free pair of neutral silicon and mercury atoms, lowest state found, E(AB) − E(A) − E(B) by scalar-relativistic MP2 (remark: not checked against measurements) => potential energy of interaction with the atoms 0.5 Å apart 1624.9 eV, potential energy of interaction with the atoms 0.6 Å apart 908.8 eV, potential energy of interaction with the atoms 0.7 Å apart 545.5 eV, potential energy of interaction with the atoms 0.8 Å apart 342.0 eV, potential energy of interaction with the atoms 0.9 Å apart 214.9 eV, potential energy of interaction with the atoms 1 Å apart 134.7 eV
free pair of neutral calcium and tantalum atoms, lowest state found, E(AB) − E(A) − E(B) by scalar-relativistic CCSD(T) (remark: not checked against measurements; lacks spin-orbit coupling, which matters here; less sure, as one determinant describes the pair poorly) => potential energy of interaction with the atoms 2.2 Å apart 1.531 eV
free pair of neutral niobium and indium atoms, lowest state found, E(AB) − E(A) − E(B) by scalar-relativistic r²SCAN (remark: not checked against measurements) => potential energy of interaction with the atoms 2.4 Å apart -1.295 eV
free pair of neutral niobium and gold atoms, lowest state found, E(AB) − E(A) − E(B) by scalar-relativistic LDA (remark: not checked against measurements) => potential energy of interaction with the atoms 0.35 Å apart 10817.3 eV, potential energy of interaction with the atoms 0.4 Å apart 7434.8 eV, potential energy of interaction with the atoms 0.45 Å apart 5188.6 eV, potential energy of interaction with the atoms 0.5 Å apart 3683.4 eV, potential energy of interaction with the atoms 0.6 Å apart 2000.0 eV, potential energy of interaction with the atoms 0.7 Å apart 1160.8 eV
free pair of neutral nitrogen and technetium atoms, lowest state found, E(AB) − E(A) − E(B) by scalar-relativistic LDA (remark: not checked against measurements) => potential energy of interaction with the atoms 1 Å apart 26.47 eV, potential energy of interaction with the atoms 1.1 Å apart 10.97 eV, potential energy of interaction with the atoms 1.2 Å apart 1.903 eV, potential energy of interaction with the atoms 1.3 Å apart -3.246 eV, potential energy of interaction with the atoms 1.4 Å apart -5.970 eV
free pair of neutral strontium and rhenium atoms, lowest state found, E(AB) − E(A) − E(B) by scalar-relativistic r²SCAN (remark: not checked against measurements) => potential energy of interaction with the atoms 0.35 Å apart 9645.2 eV, potential energy of interaction with the atoms 0.4 Å apart 6627.4 eV, potential energy of interaction with the atoms 0.45 Å apart 4666.3 eV, potential energy of interaction with the atoms 0.5 Å apart 3311.3 eV, potential energy of interaction with the atoms 0.6 Å apart 1741.0 eV, potential energy of interaction with the atoms 0.7 Å apart 993.3 eV
free pair of neutral sodium and lutetium atoms, lowest state found, E(AB) − E(A) − E(B) by scalar-relativistic PBE0 (remark: not checked against measurements) => potential energy of interaction with the atoms 1.2 Å apart 41.71 eV, potential energy of interaction with the atoms 1.3 Å apart 28.78 eV, potential energy of interaction with the atoms 1.4 Å apart 20.01 eV, potential energy of interaction with the atoms 1.5 Å apart 14.01 eV, potential energy of interaction with the atoms 1.6 Å apart 9.876 eV, potential energy of interaction with the atoms 1.8 Å apart 5.183 eV
an isolated pair of neutral Ir and Hg atoms, lowest electronic state found, relative to the separate atoms by scalar-relativistic CCSD(T) (remark: not checked against measurements; lacks spin-orbit coupling, which matters here) => potential energy of interaction with the atoms 2.4 Å apart -0.048 eV, potential energy of interaction with the atoms 2.6 Å apart -0.389 eV
free pair of neutral tungsten and gold atoms, lowest state found, E(AB) − E(A) − E(B) by scalar-relativistic LDA (remark: not checked against measurements; lacks spin-orbit coupling, which matters here) => potential energy of interaction with the atoms 1.8 Å apart 4.202 eV, potential energy of interaction with the atoms 2 Å apart -0.979 eV, potential energy of interaction with the atoms 2.2 Å apart -2.913 eV, potential energy of interaction with the atoms 2.4 Å apart -3.399 eV
free pair of neutral selenium and krypton atoms, lowest state found, E(AB) − E(A) − E(B) by scalar-relativistic LDA (remark: not checked against measurements) => potential energy of interaction with the atoms 2.2 Å apart 0.609 eV, potential energy of interaction with the atoms 2.4 Å apart 0.322 eV, potential energy of interaction with the atoms 2.6 Å apart 0.263 eV, potential energy of interaction with the atoms 2.8 Å apart 0.008 eV, potential energy of interaction with the atoms 3 Å apart -0.088 eV, potential energy of interaction with the atoms 3.25 Å apart -0.110 eV
free pair of neutral aluminum and antimony atoms, lowest state found, E(AB) − E(A) − E(B) by scalar-relativistic PBE0 (remark: not checked against measurements; the basis may hold a barely bound electron too tightly) => potential energy of interaction with the atoms 0.4 Å apart 2349.2 eV
free pair of neutral strontium and niobium atoms, lowest state found, E(AB) − E(A) − E(B) by scalar-relativistic r²SCAN (remark: not checked against measurements) => potential energy of interaction with the atoms 0.7 Å apart 770.3 eV, potential energy of interaction with the atoms 0.8 Å apart 485.8 eV, potential energy of interaction with the atoms 0.9 Å apart 312.0 eV, potential energy of interaction with the atoms 1 Å apart 201.5 eV, potential energy of interaction with the atoms 1.1 Å apart 131.7 eV, potential energy of interaction with the atoms 1.2 Å apart 86.07 eV
free pair of neutral nitrogen and thallium atoms, lowest state found, E(AB) − E(A) − E(B) by scalar-relativistic Hartree-Fock (remark: not checked against measurements) => potential energy of interaction with the atoms 0.5 Å apart 905.6 eV, potential energy of interaction with the atoms 0.6 Å apart 504.9 eV, potential energy of interaction with the atoms 0.7 Å apart 291.7 eV
an isolated pair of neutral Sn and Pb atoms, lowest electronic state found, relative to the separate atoms by scalar-relativistic LDA (remark: not checked against measurements) => potential energy of interaction with the atoms 0.4 Å apart 8849.5 eV, potential energy of interaction with the atoms 0.45 Å apart 6205.6 eV, potential energy of interaction with the atoms 0.5 Å apart 4507.1 eV, potential energy of interaction with the atoms 0.6 Å apart 2540.3 eV, potential energy of interaction with the atoms 0.7 Å apart 1474.3 eV, potential energy of interaction with the atoms 0.8 Å apart 886.3 eV
an isolated pair of neutral Cl and Sb atoms, lowest electronic state found, relative to the separate atoms by scalar-relativistic PBE0 (remark: not checked against measurements) => potential energy of interaction with the atoms 0.6 Å apart 931.5 eV, potential energy of interaction with the atoms 0.7 Å apart 554.7 eV, potential energy of interaction with the atoms 0.8 Å apart 340.2 eV, potential energy of interaction with the atoms 0.9 Å apart 218.4 eV, potential energy of interaction with the atoms 1 Å apart 145.3 eV, potential energy of interaction with the atoms 1.1 Å apart 98.35 eV
free pair of neutral nitrogen and osmium atoms, lowest state found, E(AB) − E(A) − E(B) by scalar-relativistic PBE0 (remark: not checked against measurements; lacks spin-orbit coupling, which matters here) => potential energy of interaction with the atoms 0.8 Å apart 132.6 eV, potential energy of interaction with the atoms 0.9 Å apart 72.36 eV, potential energy of interaction with the atoms 1 Å apart 38.17 eV, potential energy of interaction with the atoms 1.1 Å apart 18.35 eV, potential energy of interaction with the atoms 1.2 Å apart 6.773 eV, potential energy of interaction with the atoms 1.3 Å apart 0.183 eV